Calculated properties

With DFT-PBE, we obtain for monoclinic zirconia (+3.6% shear strain between [010] and [001]) a strain-induced change in total energy of 3.761 meV per atom and a shearing stress of 2.750 GPa.
With GW (G0W0@PBE), we obtain for tetragonal HZO (P-4m2) a theoretical electronic band gap of 5.85 eV.